At the DFT (r2SCAN) level, aluminum tantalate (AlTaO4) (#12) shows an isochoric thermal pressure coefficient γV at 300 K from r²SCAN of 2.00 MPa/K.

According to DFT (r2SCAN), calcite-type aluminum orthoborate (#167) has an isochoric thermal pressure coefficient γV at 300 K from r²SCAN of 3.39 MPa/K.

At the DFT (r2SCAN) level, Al3 B4 N1 (#8) shows an isochoric thermal pressure coefficient γV at 300 K from r²SCAN of 2.98 MPa/K.

At the DFT (r2SCAN) level, Ir1 Sb1 Zr1 (#216) shows an isochoric thermal pressure coefficient γV at 300 K from r²SCAN of 3.14 MPa/K and a magnitude of the mean linear thermal expansivity αL at 300 K, calculated with r²SCAN of 6.5 ×10⁻⁶ K⁻¹.

According to r2SCAN+rVV10, zinc-blende MgSe (F-43m) has an isochoric thermal pressure coefficient γV at 300 K from r²SCAN of 0.82 MPa/K.